| formula | symmetry | functional | remark | result |
|---|---|---|---|---|
| cubic C$_{8}$Si$_{7}$Sn | F$\bar{4}$3m | PBEsol | - | total (electronic + ionic) dielectric constant 11 |
| rhombohedral Ge$_{4}$Pb | R3m | r2SCAN | without LO-TO splitting | ω$_{max}$(Γ) 272 cm⁻¹ |